First-principles data

We ran PBEsol on the neutral N self-interstitial (N_i) in GaIn3N4 (space group P-4m2) (cell size N_atoms = 32) (remark: doubtful: the moment doesn't fit the electron count, so bands are partly filled on this k-mesh) and found that its theoretical gap between filled and empty levels is 0.000 eV.
We ran HSE06 on the neutral Cs self-interstitial (Cs_i) in VCsS2O8 (space group P-3) (cell size N_atoms = 36) and found that its theoretical gap between filled and empty levels is 0.134 eV, its net spin moment of the cell is 7 μB and its largest spin moment on one atom is 1.902 μB.
When Cd3K3OCl8 (space group P1) (close dopant pair) is calculated with DD-r2SCANH, the theoretical gap between filled and empty levels is 3.797 eV, the net spin moment of the cell is 2 μB and the largest spin moment on one atom is 1.016 μB.
We ran PBEsol on a substitutional Ag impurity at the Cu site (AgCu) (site 1 of 2) in enargite-type Cu3PSe4 (1 of 12 replaced) and found that its theoretical gap between filled and empty levels is 0.023 eV.
We ran WC on a neutral Na-on-K antisite (next to 4 As, 4 K and 3 Na) in RbK3Na2As2 (space group P3m1) (32-atom cell) and found that its theoretical gap between filled and empty levels is 0.113 eV.
When Ga3InN2As2 (space group R3m) is calculated with LDA, the theoretical gap between filled and empty levels is 0.000 eV.
When a neutral Ta vacancy (VTa) (site 1 of 2) in Nb5Ta3P8 (space group P1) (cell size N_atoms = 32) is calculated with HSE06, the theoretical gap between filled and empty levels is 0.000 eV.
When Sn3HfS7Se (space group Cm) is calculated with rVV10, the theoretical gap between filled and empty levels is 0.000 eV.
We ran LDA on a neutral P vacancy (site 1 of 2) in Ga4PAs3 (space group Pm) (32-atom cell) and found that its theoretical gap between filled and empty levels is 0.000 eV.
We ran SG4 on Hg3MgTe4 (space group P-43m) and found that its theoretical gap between filled and empty levels is 0.017 eV.
We ran TASK on Nb substituting for In (site 1 of 2) in monoclinic InVO4 (space group C2/m) (25% Nb) and found that its theoretical gap between filled and empty levels is 0.545 eV.
We ran CAM-B3LYP on a substitutional Au impurity at the Mg site (AuMg) in Mg2SrH6 (space group P-31m) (1 of 6 replaced) and found that its theoretical gap between filled and empty levels is 3.699 eV, its net spin moment of the cell is 1 μB and its largest spin moment on one atom is 0.295 μB.